compound	system	theory	remark	result
La-for-Hf substitution at the (010)-plane 180° ferroelectric domain wall in o-phase (Pca2_1) Hf0.5Zr0.5O2	with the tetragonal pattern reversed and the polar layers in register, which is locally Pbca, cations ordered in planes that alternate along c, at +1% biaxial strain across the polar axis, charge -1, defect at (0, 0, 0) of the non-polar parent's cell, one defect per 53 Å² of wall, wall moving with oxygen crossing the cation plane	LDA on r²SCAN+rVV10 geometries	not checked against measurements; uncorrected for its images' field, which can attract the wall	easier-direction activation barrier for a domain-wall step across the defect 0.741 eV; ΔE‡ of the domain-wall step through the defect, harder direction 0.822 eV; largest overall uphill energy for the domain wall to get past the defect, easier of the two directions 0.884 eV; overall migration barrier of the domain wall past the defect in the harder direction 0.957 eV
Hf-for-Zr substitution at the (100)-plane 180° ferroelectric domain wall in o-phase (Pca2_1) ZrO2	with the tetragonal pattern reversed and the polar layers in register, charge 0, defect at (0, 0, 0) of the non-polar parent's cell, one defect per 51 Å² of wall, wall moving with oxygen crossing the cation plane	HSE06 on r²SCAN+rVV10 geometries	not checked against measurements	easier-direction activation barrier for a domain-wall step across the defect 0.091 eV; ΔE‡ of the domain-wall step through the defect, harder direction 0.110 eV; largest overall uphill energy for the domain wall to get past the defect, easier of the two directions 0.118 eV; overall migration barrier of the domain wall past the defect in the harder direction 0.123 eV; energy barrier for moving the defect-free domain wall over the same wall area 0.079 eV
Hf_Ga substitutional defect at the 180° DW on (10-10) in wz-GaN	IDB* zigzag inversion boundary, net charge +1 on the defect, defect density on the wall 1 per 99 Å², wall moving as a whole flat front	LDA on r²SCAN+rVV10 geometries	not checked against measurements; uncorrected for its images' field, which can attract the wall	easier-direction activation barrier for a domain-wall step across the defect 3.022 eV; ΔE‡ of the domain-wall step through the defect, harder direction 3.037 eV; largest overall uphill energy for the domain wall to get past the defect, easier of the two directions 3.540 eV; overall migration barrier of the domain wall past the defect in the harder direction 3.579 eV
(Gd_Hf, V_O) defect pair at the 180° domain wall parallel to (010) in the polar orthorhombic Pca2₁ phase of Hf0.5Zr0.5O2	wall: locally Pbca with tetragonal pattern reversed and polar layers in register, cation order: alternating planes along c, charge: +1, defect positions: (0, 0, 0) and (0.25, -0.25, 0.25) in nonpolar parent cell, site: O (CN 3), wall area per complex: 53 Å², wall motion: O crosses cation plane	r²SCAN+rVV10	not checked against measurements; uncorrected for its images' field, which can attract the wall	easier-direction activation barrier for a domain-wall step across the defect 0.858 eV; ΔE‡ of the domain-wall step through the defect, harder direction 1.002 eV; largest overall uphill energy for the domain wall to get past the defect, easier of the two directions 0.955 eV; overall migration barrier of the domain wall past the defect in the harder direction 1.002 eV
N replacing O at the 180° (100) DW in tetragonal-phase BaTiO3	epitaxially strained to SrTiO3 (a and b fixed), charge state q = -1, defect at fractional coordinates (0.5, 0.5, 0) of the non-polar parent cell, one defect per 65 Å² of wall, planar wall motion	r²SCAN+rVV10	not checked against measurements; uncorrected for its images' field, which can attract the wall	easier-direction activation barrier for a domain-wall step across the defect 0.263 eV; ΔE‡ of the domain-wall step through the defect, harder direction 0.263 eV; largest overall uphill energy for the domain wall to get past the defect, easier of the two directions 0.304 eV; overall migration barrier of the domain wall past the defect in the harder direction 0.305 eV
N-for-O substitution at the (010)-plane 180° ferroelectric domain wall in o-phase (Pca2_1) Hf0.5Zr0.5O2	with tetragonal displacements continuing across the wall and no slip of the polar layers, alternating cation planes normal to c, charge state -1, 4-fold coordinated oxygen site at (0.25, 0.25, 0.25) in reduced coordinates of the nonpolar parent, 53 Å² of wall per defect, wall motion keeping oxygen in its tetrahedral cation cage	LDA on r²SCAN+rVV10 geometries	not checked against measurements; uncorrected for its images' field, which can attract the wall	easier-direction activation barrier for a domain-wall step across the defect 0.080 eV; ΔE‡ of the domain-wall step through the defect, harder direction 0.300 eV; largest overall uphill energy for the domain wall to get past the defect, easier of the two directions 0.319 eV; overall migration barrier of the domain wall past the defect in the harder direction 0.330 eV
Sc_Ga substitutional defect at the 180° DW on (10-10) in wz-GaN	IDB* zigzag inversion boundary, net charge 0 on the defect, defect density on the wall 1 per 99 Å², wall moving as a whole flat front	HSE06 on r²SCAN+rVV10 geometries	not checked against measurements	easier-direction activation barrier for a domain-wall step across the defect 3.262 eV; ΔE‡ of the domain-wall step through the defect, harder direction 3.384 eV; largest overall uphill energy for the domain wall to get past the defect, easier of the two directions 3.537 eV; overall migration barrier of the domain wall past the defect in the harder direction 3.550 eV; energy barrier for moving the defect-free domain wall over the same wall area 3.425 eV
Al-for-Hf substitution at the (100)-plane 180° ferroelectric domain wall in o-phase (Pca2_1) Hf0.5Zr0.5O2	tetragonal pattern preserved, polar layers aligned, layered cation ordering alternating along c, charge state -1, defect at (0, 0, 0) in the nonpolar parent cell, one defect per 51 Å² of wall area, wall motion with O remaining inside its cation tetrahedron	r²SCAN+rVV10	not checked against measurements; the fixed cell favours places midway through a step; depends on the cell's width; uncorrected for its images' field, which can attract the wall	easier-direction activation barrier for a domain-wall step across the defect 0.097 eV; ΔE‡ of the domain-wall step through the defect, harder direction 0.097 eV; largest overall uphill energy for the domain wall to get past the defect, easier of the two directions 0.295 eV; overall migration barrier of the domain wall past the defect in the harder direction 0.328 eV
S-for-O substitution at the (010)-plane 180° ferroelectric domain wall in o-phase (Pca2_1) Hf0.5Zr0.5O2	cations ordered in alternating (001) layers, Pbca-type wall reversing the tetragonal pattern but keeping polar-layer registry, q = 0 defect on a 3-coordinate O site, (0.25, 0.75, 0.25) in the paraelectric parent cell, one per 53 Å² of wall, switching path with O going through the cation plane	r²SCAN on r²SCAN+rVV10 geometries	not checked against measurements	easier-direction activation barrier for a domain-wall step across the defect 0.706 eV; ΔE‡ of the domain-wall step through the defect, harder direction 0.707 eV; largest overall uphill energy for the domain wall to get past the defect, easier of the two directions 0.835 eV; overall migration barrier of the domain wall past the defect in the harder direction 0.836 eV; energy barrier for moving the defect-free domain wall over the same wall area 0.774 eV
La in place of Zr paired with a vacancy of O at the 180° domain wall on (010) in polar orthorhombic (Pca21) ZrO2	with the tetragonal pattern reversed and the polar layers in register, which is locally Pbca, charge +1, defect at (0, 0, 0) and (0.25, -0.25, 0.25) of the non-polar parent's cell, 3-fold O site, one defect per 54 Å² of wall, wall moving with oxygen crossing the cation plane	r²SCAN on r²SCAN+rVV10 geometries	not checked against measurements; the defect's form is only metastable; uncorrected for its images' field, which can attract the wall	easier-direction activation barrier for a domain-wall step across the defect 0.655 eV; ΔE‡ of the domain-wall step through the defect, harder direction 0.820 eV; largest overall uphill energy for the domain wall to get past the defect, easier of the two directions 0.848 eV; overall migration barrier of the domain wall past the defect in the harder direction 0.920 eV
N-for-O substitution at the (010)-plane 180° ferroelectric domain wall in o-phase (Pca2_1) HfO2	Pbca-type wall (tetragonal X_2⁻ mode changes sign, polar layers in register), net charge -1, defect at fractional position (0.25, 0.25, 0.25) of the nonpolar parent, O site with CN = 4, wall area 53 Å² per defect, wall migration by the shift-across path (O crosses the cation plane)	r²SCAN+rVV10	not checked against measurements; uncorrected for its images' field, which can attract the wall	easier-direction activation barrier for a domain-wall step across the defect 0.853 eV; ΔE‡ of the domain-wall step through the defect, harder direction 0.863 eV; largest overall uphill energy for the domain wall to get past the defect, easier of the two directions 0.934 eV; overall migration barrier of the domain wall past the defect in the harder direction 0.938 eV
B_Al substitutional defect at the 180° DW on (11-20) in wz-AlN	armchair inversion domain boundary, defect charge state 0, one defect per 107 Å² of wall area, wall kept planar as it moves	LDA on r²SCAN+rVV10 geometries	not checked against measurements	easier-direction activation barrier for a domain-wall step across the defect 1.932 eV; ΔE‡ of the domain-wall step through the defect, harder direction 1.932 eV; largest overall uphill energy for the domain wall to get past the defect, easier of the two directions 2.137 eV; overall migration barrier of the domain wall past the defect in the harder direction 2.137 eV; energy barrier for moving the defect-free domain wall over the same wall area 1.946 eV
Cr_Al substitutional defect at the 180° DW on (10-10) in wz-AlN	IDB* zigzag inversion boundary, net charge 0 on the defect, defect density on the wall 1 per 93 Å², wall moving as a whole flat front	HSE06 on r²SCAN+rVV10 geometries	not checked against measurements	easier-direction activation barrier for a domain-wall step across the defect 2.796 eV; ΔE‡ of the domain-wall step through the defect, harder direction 3.065 eV; largest overall uphill energy for the domain wall to get past the defect, easier of the two directions 3.337 eV; overall migration barrier of the domain wall past the defect in the harder direction 3.342 eV; energy barrier for moving the defect-free domain wall over the same wall area 3.071 eV
V_O at the 180° (100) domain wall in orthorhombic Pca2_1 Hf0.5Zr0.5O2	with the tetragonal pattern reversed and the polar layers in register, cations ordered in planes that alternate along c, charge 0, defect at (0.25, 0.25, 0.25) of the non-polar parent's cell, 4-fold O site, one defect per 51 Å² of wall, wall moving with oxygen crossing the cation plane	PBEsol on r²SCAN+rVV10 geometries	not checked against measurements	easier-direction activation barrier for a domain-wall step across the defect 0.052 eV; ΔE‡ of the domain-wall step through the defect, harder direction 0.200 eV; largest overall uphill energy for the domain wall to get past the defect, easier of the two directions 0.221 eV; overall migration barrier of the domain wall past the defect in the harder direction 0.253 eV; energy barrier for moving the defect-free domain wall over the same wall area 0.116 eV
Mg_Ga substitutional defect at the 180° DW on (10-10) in wz-GaN	IDB* zigzag inversion boundary, net charge -1 on the defect, defect density on the wall 1 per 197 Å², wall moving as a whole flat front	PBEsol on r²SCAN+rVV10 geometries	not checked against measurements; uncorrected for its images' field, which can attract the wall	easier-direction activation barrier for a domain-wall step across the defect 6.194 eV; ΔE‡ of the domain-wall step through the defect, harder direction 6.377 eV; largest overall uphill energy for the domain wall to get past the defect, easier of the two directions 6.523 eV; overall migration barrier of the domain wall past the defect in the harder direction 6.523 eV
Gd-for-Hf substitution at the (100)-plane 180° ferroelectric domain wall in o-phase (Pca2_1) HfO2	with the tetragonal pattern reversed and the polar layers in register, charge -1, defect at (0, 0, 0) of the non-polar parent's cell, one defect per 51 Å² of wall, wall moving with oxygen crossing the cation plane	LDA on r²SCAN+rVV10 geometries	not checked against measurements; uncorrected for its images' field, which can attract the wall	easier-direction activation barrier for a domain-wall step across the defect 0.030 eV; ΔE‡ of the domain-wall step through the defect, harder direction 0.221 eV; largest overall uphill energy for the domain wall to get past the defect, easier of the two directions 0.355 eV; overall migration barrier of the domain wall past the defect in the harder direction 0.362 eV
O_N substitutional defect at the 180° DW on (21-30) in wz-AlN	IDB* with kinks every 2½ cells, wall stepping by motion of these kinks, +4% biaxial strain perpendicular to the polar axis, charge state +1, one defect per 83 Å² of wall area	r²SCAN+rVV10	not checked against measurements; uncorrected for its images' field, which can attract the wall	easier-direction activation barrier for a domain-wall step across the defect 0.523 eV; ΔE‡ of the domain-wall step through the defect, harder direction 0.523 eV; largest overall uphill energy for the domain wall to get past the defect, easier of the two directions 0.766 eV; overall migration barrier of the domain wall past the defect in the harder direction 0.810 eV
Ta_Ga substitutional defect at the 180° DW on (21-30) in wz-GaN	IDB* domain wall, kink-to-kink distance 2½ cells, step carried by the kinks already present, charge state q = +2, planar defect density of 1 per 87 Å² of wall	HSE06 on r²SCAN+rVV10 geometries	not checked against measurements; uncorrected for its images' field, which can attract the wall	easier-direction activation barrier for a domain-wall step across the defect 0.697 eV; ΔE‡ of the domain-wall step through the defect, harder direction 0.700 eV; largest overall uphill energy for the domain wall to get past the defect, easier of the two directions 1.334 eV; overall migration barrier of the domain wall past the defect in the harder direction 1.334 eV
Sc-for-Hf substitution at the (100)-plane 180° ferroelectric domain wall in o-phase (Pca2_1) HfO2	with the tetragonal pattern reversed and the polar layers in register, charge -1, defect at (0, 0, 0) of the non-polar parent's cell, one defect per 51 Å² of wall, wall moving with oxygen crossing the cation plane	r²SCAN on r²SCAN+rVV10 geometries	not checked against measurements; uncorrected for its images' field, which can attract the wall	easier-direction activation barrier for a domain-wall step across the defect 0.049 eV; ΔE‡ of the domain-wall step through the defect, harder direction 0.206 eV; largest overall uphill energy for the domain wall to get past the defect, easier of the two directions 0.200 eV; overall migration barrier of the domain wall past the defect in the harder direction 0.206 eV
Ca replacing Ba at the 180° (100) DW in tetragonal-phase BaTiO3	epitaxially strained to SrTiO3 (a and b fixed), charge state q = 0, defect at fractional coordinates (0, 0, 0) of the non-polar parent cell, one defect per 65 Å² of wall, planar wall motion	PBEsol on r²SCAN+rVV10 geometries	not checked against measurements; the defect partly reverses its neighbours	easier-direction activation barrier for a domain-wall step across the defect 0.242 eV; ΔE‡ of the domain-wall step through the defect, harder direction 0.425 eV; largest overall uphill energy for the domain wall to get past the defect, easier of the two directions 0.425 eV; overall migration barrier of the domain wall past the defect in the harder direction 0.426 eV
Ga_Al substitutional defect at the 180° DW on (21-30) in wz-AlN	IDB* domain wall, kink-to-kink distance 2½ cells, step carried by the kinks already present, charge state q = 0, planar defect density of 1 per 82 Å² of wall	HSE06 on r²SCAN+rVV10 geometries	not checked against measurements	easier-direction activation barrier for a domain-wall step across the defect 1.020 eV; ΔE‡ of the domain-wall step through the defect, harder direction 1.021 eV; largest overall uphill energy for the domain wall to get past the defect, easier of the two directions 1.119 eV; overall migration barrier of the domain wall past the defect in the harder direction 1.120 eV; energy barrier for moving the defect-free domain wall over the same wall area 1.011 eV
Zr_Al substitutional defect at the 180° DW on (10-10) in wz-AlN	IDB* zigzag inversion boundary, net charge +1 on the defect, defect density on the wall 1 per 93 Å², wall moving as a whole flat front	r²SCAN on r²SCAN+rVV10 geometries	not checked against measurements; uncorrected for its images' field, which can attract the wall	easier-direction activation barrier for a domain-wall step across the defect 2.838 eV; ΔE‡ of the domain-wall step through the defect, harder direction 2.845 eV; largest overall uphill energy for the domain wall to get past the defect, easier of the two directions 3.180 eV; overall migration barrier of the domain wall past the defect in the harder direction 3.187 eV
Mg in place of Zn at the 180° domain wall on (11-20) in wurtzite ZnO	the armchair inversion boundary, charge 0, one defect per 116 Å² of wall, wall moving held flat	PBEsol on r²SCAN+rVV10 geometries	not checked against measurements	easier-direction activation barrier for a domain-wall step across the defect 0.960 eV; ΔE‡ of the domain-wall step through the defect, harder direction 0.960 eV; largest overall uphill energy for the domain wall to get past the defect, easier of the two directions 0.966 eV; overall migration barrier of the domain wall past the defect in the harder direction 0.966 eV; energy barrier for moving the defect-free domain wall over the same wall area 0.956 eV
Mg_Al substitutional defect at the 180° DW on (10-10) in wz-AlN	IDB*-type zigzag wall, +2% biaxial c-plane strain, defect charge -1, wall area per defect 93 Å², migration under a flat-wall constraint	r²SCAN+rVV10	not checked against measurements; uncorrected for its images' field, which can attract the wall	easier-direction activation barrier for a domain-wall step across the defect 2.397 eV; ΔE‡ of the domain-wall step through the defect, harder direction 2.607 eV; largest overall uphill energy for the domain wall to get past the defect, easier of the two directions 2.651 eV; overall migration barrier of the domain wall past the defect in the harder direction 2.676 eV
Sr-for-Hf substitution at the (010)-plane 180° ferroelectric domain wall in o-phase (Pca2_1) Hf0.5Zr0.5O2	opposite sign of tetragonal distortion in the two domains, no polar-layer offset, local Pbca structure, cations layered along [001], defect of charge -2 at fractional coordinates (0, 0, 0) of the paraelectric parent, wall area 53 Å² per defect, oxygen crosses the cation plane as the wall moves	r²SCAN+rVV10	not checked against measurements; uncorrected for its images' field, which can attract the wall	easier-direction activation barrier for a domain-wall step across the defect 0.763 eV; ΔE‡ of the domain-wall step through the defect, harder direction 0.854 eV; largest overall uphill energy for the domain wall to get past the defect, easier of the two directions 0.872 eV; overall migration barrier of the domain wall past the defect in the harder direction 0.973 eV
O vacancy at the 180° domain wall on (100) in tetragonal PbTiO3	epitaxially strained to SrTiO3 (a and b fixed), charge state q = +2, defect at fractional coordinates (0.5, 0.5, 0) of the non-polar parent cell, one defect per 145 Å² of wall, planar wall motion	PBEsol on r²SCAN+rVV10 geometries	not checked against measurements; uncorrected for its images' field, which can attract the wall	easier-direction activation barrier for a domain-wall step across the defect 0.477 eV; ΔE‡ of the domain-wall step through the defect, harder direction 0.477 eV; largest overall uphill energy for the domain wall to get past the defect, easier of the two directions 1.051 eV; overall migration barrier of the domain wall past the defect in the harder direction 1.052 eV
Ti-for-Hf substitution at the (010)-plane 180° ferroelectric domain wall in o-phase (Pca2_1) HfO2	locally Pbca boundary, tetragonal motif reversed, polar layers not offset, defect with charge 0 at (0, 0, 0) in the paraelectric parent cell, 53 Å² of boundary per defect, boundary motion via O ions crossing the metal-atom plane	LDA on r²SCAN+rVV10 geometries	not checked against measurements	easier-direction activation barrier for a domain-wall step across the defect 0.718 eV; ΔE‡ of the domain-wall step through the defect, harder direction 0.749 eV; largest overall uphill energy for the domain wall to get past the defect, easier of the two directions 0.881 eV; overall migration barrier of the domain wall past the defect in the harder direction 0.888 eV; energy barrier for moving the defect-free domain wall over the same wall area 0.840 eV
V_O at the 180° (010) domain wall in orthorhombic Pca2_1 HfO2	Pbca-type wall (tetragonal X_2⁻ mode changes sign, polar layers in register), net charge +2, defect at fractional position (0.25, 0.75, 0.25) of the nonpolar parent, O site with CN = 3, wall area 53 Å² per defect, wall migration by the shift-across path (O crosses the cation plane)	HSE06 on r²SCAN+rVV10 geometries	not checked against measurements; uncorrected for its images' field, which can attract the wall	easier-direction activation barrier for a domain-wall step across the defect 1.111 eV; ΔE‡ of the domain-wall step through the defect, harder direction 1.187 eV; largest overall uphill energy for the domain wall to get past the defect, easier of the two directions 1.252 eV; overall migration barrier of the domain wall past the defect in the harder direction 1.255 eV
Sr-for-Hf substitution at the (100)-plane 180° ferroelectric domain wall in o-phase (Pca2_1) HfO2	unflipped tetragonal distortion, zero polar-layer shift across the wall, q = -2, defect at x = 0, y = 0, z = 0 of the nonpolar parent cell, areal density 1/(51 Å²) on the wall, wall migration with oxygen remaining in the same tetrahedral hole	HSE06 on r²SCAN+rVV10 geometries	not checked against measurements; the fixed cell favours places midway through a step; depends on the cell's width; no true barrier, as the top lies below an end in this method; uncorrected for its images' field, which can attract the wall	easier-direction activation barrier for a domain-wall step across the defect -0.006 eV; ΔE‡ of the domain-wall step through the defect, harder direction -0.006 eV
Al vacancy at the 180° domain wall on (21-30) in wurtzite AlN	IDB* domain wall, kink-to-kink distance 2½ cells, step carried by the kinks already present, charge state q = -3, planar defect density of 1 per 82 Å² of wall	r²SCAN+rVV10	not checked against measurements; a lower path may be missing; uncorrected for its images' field, which can attract the wall	easier-direction activation barrier for a domain-wall step across the defect 0.269 eV; ΔE‡ of the domain-wall step through the defect, harder direction 0.280 eV; largest overall uphill energy for the domain wall to get past the defect, easier of the two directions 1.636 eV; overall migration barrier of the domain wall past the defect in the harder direction 1.839 eV
F in place of O at the 180° domain wall on (11-20) in R3c LiNbO3	the Y wall, charge +1, defect at (0.25, 0.625, 0.875) of the non-polar parent's rhombohedral cell, one defect per 82 Å² of wall	LDA on r²SCAN+rVV10 geometries	not checked against measurements; uncorrected for its images' field, which can attract the wall	easier-direction activation barrier for a domain-wall step across the defect 0.091 eV; ΔE‡ of the domain-wall step through the defect, harder direction 0.218 eV; largest overall uphill energy for the domain wall to get past the defect, easier of the two directions 0.220 eV; overall migration barrier of the domain wall past the defect in the harder direction 0.236 eV
proton bound to oxygen at the 180-degree domain wall on (100) in polar orthorhombic (Pca21) Hf0.5Zr0.5O2	with the tetragonal pattern reversed and the polar layers in register, cations ordered in planes that alternate along c, charge +1, defect at (0.25, 0.75, 0.25) of the non-polar parent's cell, 3-fold O site, one defect per 51 Å² of wall, wall moving with oxygen crossing the cation plane	r²SCAN+rVV10	not checked against measurements; uncorrected for its images' field, which can attract the wall	easier-direction activation barrier for a domain-wall step across the defect 0.014 eV; ΔE‡ of the domain-wall step through the defect, harder direction 0.239 eV; largest overall uphill energy for the domain wall to get past the defect, easier of the two directions 0.463 eV; overall migration barrier of the domain wall past the defect in the harder direction 0.477 eV